Calculated properties

| Formula | Space group | System | Functional | Remark | Defect formation energy [eV] |
|---|---|---|---|---|---|
| ordered In$_{0.125}$Ga$_{0.75}$Al$_{0.125}$P | No. 1 | neutral vacancy on the Ga sublattice (VGa) (site 2 of 6), relative to the pure elements, supercell of 32 atoms | DFT-PBEsol | - | 2.7 |
| Mo$_{3}$Co$_{2}$PtAl$_{2}$ | No. 6 | neutral vacancy on the Al sublattice (VAl) (12-fold site), relative to the pure elements, supercell of 32 atoms | MACE-MPA-0 (machine-learned potential) | - | 2.8 |
| Ag2TeS | Cmc21 | neutral Ag vacancy (next to 3 Ag, 1 S and 2 Te), 32-atom cell, from the pure elements | r2SCAN+D4 | doubtful: it includes the strain energy of another functional's geometry | 0.1 |
| La$_{2}$AgAl$_{7}$ | No. 99 | neutral vacancy on the Ag sublattice (VAg), relative to the pure elements, supercell of 40 atoms | vdW-DF-cx | doubtful: it includes the strain energy of another functional's geometry | 1.1 |
| Hf2Fe3Sn | P63/mmc | neutral Fe vacancy, 36-atom cell, from the pure elements | DFT-PBEsol | - | 2.5 |
| La2RuAgC | P4/mmm | neutral La interstitial, 30-atom cell, from the pure elements | DFT-PBEsol | - | 3.8 |
| NbMoSn2S8 | Pmm2 | neutral Nb-on-Sn antisite (site 2 of 2), 24-atom cell, from the pure elements | DFT-HSE06 | doubtful: it includes the strain energy of another functional's geometry | -3.1 |
| TiSn3S7Se | R3m | neutral S interstitial, 24-atom cell, from the pure elements | SCAN+rVV10 | doubtful: it includes the strain energy of another functional's geometry | 0.8 |
| Hf$_{2}$Zr$_{4}$CN$_{5}$ | No. 47 | neutral vacancy on the Zr sublattice (VZr) (site 1 of 3), relative to the pure elements, supercell of 48 atoms | DFT-PBEsol | doubtful | 4.7 |
| In$_{3}$Ga$_{3}$SeTe$_{5}$ | No. 8 | neutral Ga-on-In antisite defect (GaIn) (site 1 of 3), relative to the pure elements, supercell of 36 atoms | r2SCAN+D3(BJ) | - | 0.1 |
| Sc$_{3}$Ir$_{2}$Zn | No. 123 | neutral Ir-on-Sc antisite defect (IrSc) (14-fold site), relative to the pure elements, supercell of 24 atoms | vdW-DF2 | doubtful: it includes the strain energy of another functional's geometry | 0.9 |
| Sc5CuS8 | F-43m | neutral He interstitial, 28-atom cell, from the pure elements | r2SCAN+D3(BJ)-ATM | - | 0.5 |
| BaCuSi | P4/nmm | neutral Si vacancy, 24-atom cell, from the pure elements | r2SCAN+SOC | - | 1.2 |
| CsRbAg$_{2}$HfSe$_{4}$ | No. 3 | neutral vacancy on the Hf sublattice (VHf), relative to the pure elements, supercell of 36 atoms | TM | doubtful: it includes the strain energy of another functional's geometry | 6.7 |
| Nb$_{2}$Pd$_{9}$Bi | No. 123 | neutral vacancy on the Pd sublattice (VPd) (site 4 of 4), relative to the pure elements, supercell of 24 atoms | PET-OMat-S (machine-learned potential) | - | 1.4 |
| Ni3Si | I4/mmm | neutral Ni vacancy (site 1 of 3), 32-atom cell, Ni-rich | DFT-HSE06 | doubtful: it includes the strain energy of another functional's geometry | 1.2 |
| LiSc$_{2}$TaO$_{6}$ | No. 146 | neutral vacancy on the O sublattice (VO) (4-fold site), relative to the pure elements, supercell of 70 atoms | DFT-PBEsol | - | 6.2 |
| Hf$_{3}$NbV$_{8}$ | No. 8 | neutral vacancy on the vanadium sublattice (v$_{V}$) (site 2 of 4), relative to the pure elements, supercell of 36 atoms | DFT-HSE06 | doubtful: it includes the strain energy of another functional's geometry | 1.4 |
| GaGeSe | No. 166 | neutral vacancy on the Ga sublattice (VGa), relative to the pure elements, supercell of 24 atoms | r2SCAN+D3(BJ) | - | 2.7 |
| Fe$_{2}$Pt$_{3}$Ni$_{3}$ | No. 98 | neutral vacancy on the Fe sublattice (VFe), relative to the pure elements, supercell of 32 atoms | DFT-PBEsol | - | 1.4 |
| MgIn$_{2}$GeO$_{6}$ | No. 146 | neutral Mg-on-In antisite defect (MgIn) (site 1 of 2), relative to the pure elements, supercell of 40 atoms | r2SCAN+D3(BJ)-ATM | - | 0.0 |
| BaVAsO$_{6}$ | No. 149 | neutral interstitial As (As$_{i}$), relative to the pure elements, supercell of 27 atoms | DFT-HSE06 | doubtful: it includes the strain energy of another functional's geometry | 0.1 |
| Mg$_{3}$Y$_{3}$CuZnGa | No. 143 | neutral interstitial Y (Y$_{i}$), relative to the pure elements, supercell of 27 atoms | WC | doubtful: it includes the strain energy of another functional's geometry | 2.8 |
| NbMo$_{3}$S$_{3}$Se$_{5}$ | No. 8 | neutral vacancy on the Se sublattice (VSe) (site 5 of 5), relative to the pure elements, supercell of 24 atoms | PET-OMat-S (machine-learned potential) | doubtful: it includes the strain energy of another functional's geometry | 2.8 |
| Au$_{3}$In$_{4}$Sn$_{2}$ | No. 164 | neutral vacancy on the Sn sublattice (VSn), relative to the pure elements, supercell of 36 atoms | DFT-r2SCAN | - | 0.5 |
| CuInTe$_{2}$ (copper indium telluride) | No. 160 | neutral In-on-Cu antisite defect (InCu), relative to the pure elements, supercell of 28 atoms | SevenNet-l3i5 (machine-learned potential) | - | -0.1 |
| SrCaBi6 | P4/mmm | neutral Bi-on-Ca antisite, 32-atom cell, from the pure elements | MACE-MPA-0 (machine-learned potential) | - | 2.4 |
| ordered Ta$_{0.5}$Nb$_{0.5}$Ru$_{2}$Co | No. 25 | neutral Co-on-Ta antisite defect (CoTa), relative to the pure elements, supercell of 32 atoms | WC | doubtful: it includes the strain energy of another functional's geometry | 2.2 |
| CdZn7O8 | P3m1 | neutral O vacancy (site 5 of 8), 64-atom cell, from the pure elements | DFT (LDA) | doubtful: it includes the strain energy of another functional's geometry | 4.6 |
| AlPS$_{4}$ (aluminum thiophosphate) | No. 12 | neutral interstitial P (P$_{i}$), relative to the pure elements, supercell of 48 atoms | r2SCAN+rVV10 | - | 2.5 |